Simulation summary

| crystal | space group | system | method | remark | ideal strength in tension (first peak of the true stress vs. strain curve) [GPa] | critical engineering strain εc at peak tensile stress [%] | solute-induced relative change in the host's ideal strength in tension [%] |
|---|---|---|---|---|---|---|---|
| Ge | Fd-3m | ordered Se-for-Ge substitution (1 per 16 Ge sites), neutral Ge15Se cell of symmetry F-43m, in tension along [111], other stresses relaxed | GGA-PBEsol | not checked against measurements; earlier instabilities weren't tested | 9.89 | 17.5 | -27.2 |